Simulation summary

Compound	Case	Method	Remark	C_Q(⁶⁷Zn) [MHz]
low-density a-InGaZnO<sub>4</sub> model with ρ = 5.53 g·cm⁻³	Zn atom (bonded to 4 O at 1.88 to 2.11 Å), pristine, quenched model 5	LAK on r²SCAN geometries	such values missed their lab check; a learned potential made the glass	-28.5